Crystal	Case	Functional	Remark	Result
the aqueous cleavage of the Si-O bond of Si(OH)2-O in the ring Si(OH)2O(Si(OH)2O)2 (a cluster model of strained SiO2) by water	3 further explicit waters, in pure water, associative path	PBE0-D3(BJ)/SMD//B3LYP-D4	this method missed its lab check; the change with temperature is unreliable	per-bond log10 TST rate (rate in s⁻¹) in water alone at T = 80 °C -0.3; per-bond log10 TST rate (rate in s⁻¹) in water alone at T = 160 °C 0.2
CHC* → C2* + H* on Ru(0001) precovered with 3.9 O/nm²	supercell area of 1.02 nm²	harmonic transition-state theory on optB88-vdW//rev-vdW-DF2	the same calculation in rev-vdW-DF2 missed its lab check on clean surfaces' barriers; the layer rearranges into a higher form than its reference, and a lower one may exist	log10 of the rate constant of the forward reaction in s⁻¹ at 200 °C -0.9; log10 of the rate constant of the forward reaction in s⁻¹ at 300 °C 1.6; log10 of the rate constant of the forward reaction in s⁻¹ at 400 °C 3.4; 300 °C reverse rate constant per site at unit coverages, log10(k/s⁻¹) 7.8
In-Ga-Zn oxide (amorphous, 10:1:1 metal atomic ratio)	In atom (bonded to 6 O at 2.07 to 2.58 Å), quenched sample no. 2, free of defects	HSE06 on r2SCAN geometries	such values missed their lab check, which had only other elements; a learned potential made the glass	¹¹⁵In quadrupolar coupling constant C_Q 304 MHz
(3 NH2 + 1 NH3) per 4 top Al atoms on AlN(0001)	reaction N-H* + MoO2Br2 → N-MoO2Br* + HBr, surface cell area 1.00 nm², p = 10 Pa	transition-state theory on r2SCAN+rVV10	this method missed its lab check on sticking probabilities; the adsorbed by-product has given its proton to another atom; the polar slab has an unscreened field	log10 kr (reverse reaction, kr in s⁻¹) at 250 °C 11.4